Calculated properties

Task: estimate the r2SCAN result for KCuCl2 (I-42d).
Answer: static permittivity 9.0

Task: estimate the TM result for delafossite AgAlO2 (R-3m) (+0.8% biaxial strain in the (10-10) plane).
Answer: computed smallest direct gap 2.905 eV

Task: estimate the optPBE-vdW result for HfTa2Nb3C6 (P4/mmm).
Answer: energy of formation -0.74 eV per atom

Task: estimate the PET-MAD-S 1.6 (machine-learned potential) result for magnesium carbodiimide (R-3m) (+3% [0001] uniaxial strain).
Answer: mean lattice thermal conductivity at 300 K 22.85 W/(m K), lattice thermal conductivity across the c axis at 300 K 20.61 W/(m K), lattice thermal conductivity along the c axis at 300 K 27.35 W/(m K) and mean lattice thermal conductivity at 300 K with a single isotope of each element 23.75 W/(m K)

Task: estimate the optB88-vdW result for K2AuBr3Cl (Amm2) (remark: doubtful: a missing or small moment may come from starting with too little spin, or none).
Answer: computed band gap 0.00 eV

Task: estimate the vdW-DF3-opt2 result for BaCu2O3 (Cmmm).
Answer: density of states within about 0.4 eV of the Fermi level 0.303 states/eV per atom

Task: estimate the r2SCAN+SOC result for HfTiMoNi (P4mm).
Answer: density of states within about 0.2 eV of the Fermi level 0.839 states/eV per atom

Task: estimate the LAK result for ordered Hf1.5Ti0.5BiP (P3m1).
Answer: density of states within about 0.2 eV of the Fermi level 0.271 states/eV per atom